Calculated properties

Si32P4O74 supercell representing PSG with Si/P = 8, one N2 molecule, at one cell's limiting aperture, a ring window of 9 Si, 1 P and 10 O atoms, centered 2.15 Å from the closest atom of the undeformed glass, nearest contact N–O 2.56 Å
functional: PBE0-D3(BJ) on r2SCAN+rVV10 geometries
remark: not checked against measurements; the glass is a bond-switching model
activation energy of permeability (peak of the lowest-barrier path across the glass, gas-phase reference): 0.85 eV
ETS − E_min for diffusion (TS: highest point of the easiest path through the glass, min: lowest-energy site): 1.01 eV

Si, Er_Si, q = +1, with off-site relaxation of the erbium atom
functional: r2SCAN + T-matrix
remark: not checked against measurements; rough, as its electronic state depends on the k-points; sensitive to a small gap between the defect's levels
resonance frequency for phonon scattering: 1.3 THz

β-Si3N4(0001) with 6.0 NH2 and 6.0 NH per nm², etch step (*N)2(*NH)Si(SH) + HF(g) + H2O(g) → (*N)2(*NH)SiF + H2O(g) + H2S(g) (HF replacing SH, with H2O as the proton's relay), 1.50 nm² cell
functional: r2SCAN+rVV10
top of the slab's occupied states relative to vacuum at the end of the step, with any evolved gas removed: -4.42 eV
vacuum-referenced energy of the slab's lowest unoccupied state after reaction and desorption of any volatile product: -0.57 eV
Δμ⊥ per cell (outward positive, post-step minus pre-step surface, any gas product gone): 0.11 e Å

gaseous RuI4⁻, anion of: ruthenium tetraiodide
functional: ωB97M-V//ωB97X-D3(BJ)
remark: a ground state's spin is unsure
ground-state spin multiplicity (2S + 1): 6

Cd-substituted polar orthorhombic HfO2 with Cd on 3.12% of cation sites and 1.56% of the O sites vacant to compensate it, σ = 0, Hf31CdO63 SQS (one configuration), monodomain, direction 1 = longest axis, direction 3 = +P defined from the fluorite structure
functional: DFT-LDA
remark: not checked against measurements
elastic tensor component C11: 413 GPa
elastic tensor component C22: 398 GPa
elastic tensor component C33: 393 GPa
elastic tensor component C23: 137 GPa
elastic tensor component C13: 136 GPa
elastic tensor component C12: 167 GPa

bcc Mo(110) / 3 atomic planes of Ta-terminated rock-salt TaN(111) / fcc Cu(111) junction, stack listed bottom to top, 10:9:12 surface unit cells, maximum strain 3.8%, twist between close-packed rows of successive crystals 0° then 29°
functional: r²SCAN
remark: an idealized interface
net Bader charge per unit area of the lower Mo: -1.9 e/nm²
net sheet charge density of the TaN (Bader partitioning): 6.0 e/nm²
net sheet charge density of the upper Cu (Bader partitioning): -4.1 e/nm²

Pt in #225, unsupported (111) film with a thickness of 1.13 nm, made, 5-layer slab
functional: GGA-PBEsol
density of states at the Fermi level: 2.65 states/(eV atom)

isolated neutral Ar–Cs atom pair, lowest-energy electronic solution found, head-on encounter, energy as ECM
functional: scalar-relativistic PBE0
remark: not checked against measurements
distance of closest approach r0 at E = 1 eV: 2.641 Å
distance of closest approach r0 at E = 3 eV: 2.306 Å
distance of closest approach r0 at E = 10 eV: 1.923 Å
distance of closest approach r0 at E = 30 eV: 1.561 Å
distance of closest approach r0 at E = 100 eV: 1.186 Å
distance of closest approach r0 at E = 300 eV: 0.875 Å

hydrogen-passivated (2×1) reconstruction of the silicon (001) surface, outside the reaction site, reaction AsH2C(CH3)3(g) → AsHC(CH3)3* + H* (dissociative adsorption) at the two atoms of one dimer (bare Ge and bare Ge), periodic surface cell, 2.36 nm²
functional: r2SCAN+rVV10
transition-state interatomic distance of the As–Ge bond made in the reaction: 2.44 Å
transition-state interatomic distance of the H–Ge bond made in the reaction: 2.15 Å
TS bond length of the As–H bond that is cleaved: 1.65 Å
lower bound on the size of the imaginary frequency along the reaction coordinate at the TS: 682 cm-1

Mo3Si in #223, unsupported (100) film with a thickness of 0.67 nm, made, 5 atomic layers thick, Mo/Si-terminated on both sides, at 300 K, current parallel to the better-conducting in-plane <100> axis
functional: RPBE on rescaled r2SCAN geometries
remark: not checked against measurements
Sharvin conductance per unit width: 7.94 G₀/nm
ballistic conductance normalised to cross-sectional area: 0.908 ×10¹⁵ S/m²
ballistic conductance per unit area relative to bulk: 1.13
conductivity relative to bulk at the same constant relaxation time: 0.944

amorphous mixed oxide of indium, gallium and zinc in the atomic proportions 1:3:2, O atom (bonded to 2 Ga and 1 Zn; 3.94 Å from the defect) at interstitial H (charge +1; as a hydroxyl; nearest metals Ga at 2.3 Å, Zn at 2.4 Å, Ga at 3.3 Å, Zn at 3.3 Å and Zn at 3.4 Å)
functional: LAK on r2SCAN geometries
remark: such values missed their lab check; a learned potential made the glass
C_Q(¹⁷O): 5.22 MHz

isolated neutral He–Tl atom pair, most stable electronic state found, E = 0 for the dissociated atoms
functional: scalar-relativistic PBE0
remark: not checked against measurements; lacks spin-orbit coupling, which matters here
potential energy of interaction with the atoms 2 Å apart: 0.699 eV
potential energy of interaction with the atoms 2.2 Å apart: 0.340 eV
potential energy of interaction with the atoms 2.4 Å apart: 0.159 eV
potential energy of interaction with the atoms 2.6 Å apart: 0.069 eV
potential energy of interaction with the atoms 2.8 Å apart: 0.025 eV